Crystal & Case & Theory & Remark & Frozen-geometry removal energy E$_{rem}$ of neutral S [eV] \\
\hline
reconstructed m-HfO$_2$(001), clean until 2.8 O per nm² were replaced by S & recoil ejection of S from the surface, outermost S atom with 2 S-Hf bonds to the surface, recoil along the outward surface normal, 1.06 nm² cell, 0 K & HSE06 on r2SCAN geometries & not checked against measurements & 7.74 \\